{"compound": "TiPt2S2Se4", "space_group": "P-3m1", "method": "DFT (LDA)", "average DOS within approximately ±0.2 eV of the Fermi level [states/eV per atom]": 0.259}
{"compound": "Al2PtTa4Nb", "space_group": "No. 6", "system": "lattice fixed to that of NbMo4PtAl2", "method": "rVV10", "average DOS within approximately ±0.2 eV of the Fermi level [states/eV per atom]": 0.510}
{"compound": "ordered ScP0.8Sb0.2", "space_group": "No. 166", "system": "lattice fixed to that of Y5P4Sb", "method": "DFT (r2SCAN)", "average DOS within approximately ±0.2 eV of the Fermi level [states/eV per atom]": 0.193}
{"compound": "NbCoSn", "space_group": "P-62m", "method": "DFT-PBEsol", "average DOS within approximately ±0.2 eV of the Fermi level [states/eV per atom]": 0.919}
{"compound": "Hf2IrGe2", "space_group": "P4/mbm", "method": "vdW-DF2", "average DOS within approximately ±0.2 eV of the Fermi level [states/eV per atom]": 0.482}
{"compound": "Nb2CSe2", "space_group": "No. 166", "system": "+2% (0001) biaxial strain, out-of-plane dimension fixed", "method": "DFT (LDA)", "remark": "doubtful: the average over energy may be far from the value at the Fermi level itself, and can even change the other way", "average DOS within approximately ±0.2 eV of the Fermi level [states/eV per atom]": 0.255}
{"compound": "WC", "space_group": "P63/mmc", "method": "MS2", "average DOS within approximately ±0.2 eV of the Fermi level [states/eV per atom]": 0.565}
{"compound": "PtRh5Fe2", "space_group": "No. 139", "system": "biaxially strained by +3% in the (001) plane", "method": "OFR2", "average DOS within approximately ±0.2 eV of the Fermi level [states/eV per atom]": 0.907, "spin polarization near the Fermi level [%]": 8.03, "highest spin magnetic moment among all atomic sites [μB]": 3.190}